Simulation summary

Ra2SmBiO6 [Fm-3m, cubic] / DFT-r2SCAN (remark: 4f moments left out) / net magnetic moment 0.0 μB per atom
Rb2ScOF3 [Immm, orthorhombic] / DFT-r2SCAN / net magnetic moment 0.0 μB per atom
langasite-type strontium gallium germanate / DFT-r2SCAN / net magnetic moment 0.0 μB per atom
Y3Sc2Ge3 [P6_3/mcm, hexagonal] / DFT-r2SCAN (remark: the magnetic order is undecided) / net magnetic moment 0.1 μB per atom